Calculated properties

r2SCAN+rVV10 gives a surface O atom (bonded to H and 2 Hf, and to Ti of the adsorbate; 1.0 Å below the adsorbate-free surface's top heavy atom) beside the adsorbed product of the step O-H* + Ti(OiPr)4 → O-Ti(OiPr)3* + iPrOH on hydroxylated monoclinic HfO2(-111), with 2.3 terminal OH, 2.3 bridging OH and 2.3 H2O per nm² (coverage 0.76 per nm²) (remark: the product may have lower forms) a bond length d(O-H) of 0.97 Å, a shortest O-Hf bond distance of 2.17 Å, a distance from O to its farthest bonded Hf neighbor of 2.25 Å and an O–Ti(ads) bond length of 2.38 Å.